DFT results

cubic Mo in Im-3m, (100) cleavage with Li replacing Mo atoms at the fracture plane, lithium sheet concentration 2.52/nm², equivalent to 1 in every 4 primitive planar cells, neutral supercell, split at an interlayer distance of 1.58 Å by DFT-r2SCAN (remark: this method missed its lab check; r2SCAN probably overstates the clean faces' magnetism) => segregation energy per Li atom from the bulk to the relaxed fracture surface (negative for an embrittler) -2.56 eV, relative change in relaxed cleavage energy compared with the pristine crystal -15.2 %